First-principles data

DFT-r2SCAN predicts that Au substituting for Ag in Ca4MgAg (P4/mmm) (1 in 4) has a mean density of states in a window of roughly ±0.4 eV centred on E_F of 0.840 states/eV per atom.
DFT-PBEsol gives the neutral Zn(Au) defect (12-fold site) in LaAu9Zn3 (P-1) (cell size N_atoms = 26) a mean density of states in a window of roughly ±0.4 eV centred on E_F of 0.352 states/eV per atom.
DFT-r2SCAN gives Sn3Ge3Si2 (R3m) a mean density of states in a window of roughly ±0.4 eV centred on E_F of 0.135 states/eV per atom.
MS-B86bl predicts that the O(N) defect (site 1 of 2) in Ta4CN3 (P-6m2) (1-in-12 replacement) has a mean density of states in a window of roughly ±0.4 eV centred on E_F of 0.284 states/eV per atom.
r²SCAN+rVV10 predicts that Co2Te2ClBr (Pmm2) (remark: doubtful) has a mean density of states in a window of roughly ±0.4 eV centred on E_F of 0.474 states/eV per atom.
vdW-DF3-opt2 predicts that the neutral Sc(In) defect in Sc2Au3In (P-3m1) (cell size N_atoms = 36) has a mean density of states in a window of roughly ±0.4 eV centred on E_F of 0.562 states/eV per atom.
DFT-r2SCAN gives HfCo2Al5 (I4/mmm) a mean density of states in a window of roughly ±0.4 eV centred on E_F of 0.393 states/eV per atom.
DFT-PBEsol gives the neutral Co(Sc) defect in ScZrCoGe2 (C2/m) (cell size N_atoms = 30) a mean density of states in a window of roughly ±0.4 eV centred on E_F of 0.672 states/eV per atom, a spin polarization near E_F of -6.04 %, a total magnetization of the cell of 1.798 μB and a largest on-site spin moment of 1.354 μB.
vdW-DF2 gives the Au(Sn) defect in L12 Pt3Sn (Pm-3m) (1-in-8 replacement) a mean density of states in a window of roughly ±0.4 eV centred on E_F of 0.625 states/eV per atom.
DFT-HSE06 predicts that Ca5Bi3O12 (P-62m) has a mean density of states in a window of roughly ±0.4 eV centred on E_F of 0.113 states/eV per atom.
DFT-PBEsol gives Hg substituting for In in InGaSb2 (C222) (1 in 8) a mean density of states in a window of roughly ±0.4 eV centred on E_F of 0.396 states/eV per atom.
MVS gives Cr2C (Fddd) a mean density of states in a window of roughly ±0.4 eV centred on E_F of 0.782 states/eV per atom.
DFT-PBEsol predicts that Ti4Zr2C5 (R-3m) has a mean density of states in a window of roughly ±0.4 eV centred on E_F of 0.469 states/eV per atom.
DFT (LDA) gives Ba5Ca (P-62m) a mean density of states in a window of roughly ±0.4 eV centred on E_F of 1.534 states/eV per atom.
SOGGA predicts that Ta4Mo2C5 (C2) has a mean density of states in a window of roughly ±0.4 eV centred on E_F of 0.387 states/eV per atom.
r²SCAN+rVV10 predicts that Heusler FeCo2Ge (Fm-3m) has a mean density of states in a window of roughly ±0.4 eV centred on E_F of 0.251 states/eV per atom, a spin polarization near E_F of 18.47 % and a largest on-site spin moment of 3.138 μB.